Computed values

Compound & Space group & System & Method & Remark & Ionization energy [eV] \\
\hline
(11$\bar{2}$0) SrZn$_2$F$_6$ surface & P$\bar{3}$1m, trigonal & terminated by 2 F, with F beneath, from the bulk band edges & r2SCAN meta-GGA & - & 8.36 \\
(010) Ba$_3$Zn$_6$Si$_4$TeO$_{20}$ surface & C2/m, monoclinic & terminated by a half layer of O, with Ba$_3$TeO$_4$ beneath, from the bulk band edges & HSE06 hybrid DFT & - & 6.33 \\
(100) Ba$_3$MoO$_6$ surface & C2/m, monoclinic & O-terminated, with Ba beneath, from the bulk band edges & r2SCAN meta-GGA & - & 3.91 \\
(11$\bar{2}$0) Cd$_5$Te$_4$S surface & R3m, rhombohedral & Cd$_5$Te$_4$S-terminated, with Cd$_5$Te$_4$S beneath, from the bulk band edges & r2SCAN+rVV10 & - & 5.44 \\
(131) LiLa$_4$CuO$_8$ surface & Cmmm, orthorhombic & terminated by a half layer of O, with 2 La beneath, from the bulk band edges & HSE06 hybrid DFT & - & 6.45 \\
(010) HfZrO$_4$ surface & Cmmm, orthorhombic & O-terminated, with HfZrO$_2$ beneath, from the bulk band edges & r2SCAN meta-GGA & - & 7.74 \\
(10$\bar{1}$0) SrBi$_2$O$_6$ surface & P$\bar{3}$1m, trigonal & terminated by a half layer of SrO$_2$, with Bi beneath, from the bulk band edges & HSE06 hybrid DFT & - & 7.64 \\
MgHgS2 & Cm & (10-1) surface, ending in MgHgS2 over MgHgS, from the bulk band edges & r2SCAN meta-GGA & - & 6.25 \\
(110) Ag$_3$InAl$_2$Se$_6$ surface & I$\bar{4}$, tetragonal & terminated by 3 Se, with Ag$_3$In$_2$Al beneath, from the bulk band edges & r2SCAN+rVV10 & - & 5.87 \\
(001) In$_3$GaN$_4$ surface & Cm, monoclinic & terminated by a half layer of In, with In and N beneath, from the bulk band edges & r2SCAN meta-GGA & - & 4.69 \\
(010) Sc$_2$V$_2$O$_7$ surface & P$\bar{1}$, triclinic & O-terminated, with O, Sc, V, O and O beneath, from the bulk band edges & r2SCAN+U & - & 4.63 \\
(001) NdCuW$_2$O$_8$ surface & P$\bar{1}$, triclinic & terminated by a half layer of Cu, with O beneath, from the bulk band edges & r2SCAN meta-GGA & 4f levels left out & 6.23 \\
SrAgSF & P4/nmm & (001) surface, ending in half a plane of Ag over S, from the bulk band edges & HSE06 hybrid DFT & - & 5.65 \\
(101) MgNi$_2$O$_4$ surface & I4$_1$/a, tetragonal & terminated by a half layer of Ni, with Mg beneath, from the bulk band edges & HSE06 hybrid DFT & - & 4.83 \\
(101) CaMnSn surface & P4/nmm, tetragonal & Ca-terminated, with Mn beneath, from the bulk band edges & HSE06 hybrid DFT & - & 2.54 \\
trigonal PrCrTeO6 & No. 163 & (10-10) face, Cr (out of CrTe) termination above half a layer of O, half a layer of O, Te (out of CrTe) and Pr2O4, from the bulk band edges & HSE06 hybrid DFT & 4f levels left out & 6.72 \\
PrAl3(BO3)4 & C2/c & (10-2) surface, ending in O (out of 3 O) over half a plane of B4O6, 2 O (out of 3 O) and PrAl3, from the bulk band edges & r2SCAN meta-GGA & 4f levels left out & 8.18 \\
(010) Ba$_2$SnTe$_2$Se$_2$ surface & P2$_1$/m, monoclinic & Se-terminated, with Ba$_2$SnTe$_2$ beneath, from the bulk band edges & r2SCAN+rVV10 & - & 5.35 \\
(100) HfSe$_2$S surface & P2$_1$/m, monoclinic & Se-terminated, with Hf beneath, from the bulk band edges & HSE06 hybrid DFT & - & 5.66 \\
(010) Sb$_2$O$_3$ surface & Pccn, orthorhombic & O-terminated, with Sb beneath, from the bulk band edges & HSE06 hybrid DFT & - & 6.47 \\
Ti3Sn2O10 & Cmm2 & (110) surface, ending in 5 O over Ti2Sn3, from the bulk band edges & HSE06 hybrid DFT & - & 8.77 \\
(101) Ga$_4$SnSb$_2$Se surface & I$\bar{4}$2m, tetragonal & terminated by a half layer of Se, with Ga beneath, from the bulk band edges & HSE06 hybrid DFT & - & 5.01 \\
K2CoCl4 & P21/c & (001) surface, ending in K over Cl, from the bulk band edges & HSE06 hybrid DFT & - & 6.42 \\
(110) AgGaGeO$_4$ surface & I$\bar{4}$, tetragonal & O-terminated, with AgGa beneath, from the bulk band edges & r2SCAN meta-GGA & - & 7.04 \\
SrNbVO6 & P3 & (10-10) surface, ending in half a plane of SrO2 over V, from the bulk band edges & HSE06 hybrid DFT & - & 7.71 \\
(010) monoclinic CeNbO$_4$ surface & - & terminated by 2 O, with Ce beneath, from the bulk band edges & HSE06 hybrid DFT & - & 5.70 \\
(111) cubic Sc$_2$O$_3$ surface & Ia$\bar{3}$, cubic & terminated by 3 O, with 3 O and 3 O beneath, from the bulk band edges & r2SCAN meta-GGA & - & 6.75 \\
Ga7AlAs8 & F-43m & (110) surface, ending in Ga4As4 over Ga3AlAs4, from the bulk band edges & r2SCAN meta-GGA & - & 5.20 \\
(10$\bar{1}$4) MoF$_3$ surface & R$\bar{3}$c, rhombohedral & F-terminated, with MoF beneath, from the bulk band edges & r2SCAN+U & - & 7.49 \\
(001) UPr$_{2}$Se$_{5}$ surface & Pnma & Se termination above 3 Se, from the bulk band edges & r2SCAN+rVV10 & 4f levels left out & 5.24 \\
(001) BaP$_2$ surface & P2$_1$/c, monoclinic & P-terminated, with Ba and P beneath, from the bulk band edges & r2SCAN+rVV10 & - & 3.73 \\
(10$\bar{1}$0) SrGe$_4$O$_9$ surface & P321, trigonal & terminated by GeO (out of GeO$_2$), with O (out of GeO$_2$) and O beneath, from the bulk band edges & r2SCAN meta-GGA & - & 8.32 \\